First-principles data

Sb diffusion along the Σ5 (310)[001] symmetric tilt grain boundary in fcc Cu / PBEsol (remark: the same calculation in r2SCAN missed its lab check) / Em of the Sb–vacancy complex on Cu sites, ∥ [001]: 1.26 eV / Sb interstitial/interstitialcy migration energy, [001] direction: 1.13 eV / Sb interstitial/interstitialcy migration energy, [1-30] direction: 1.22 eV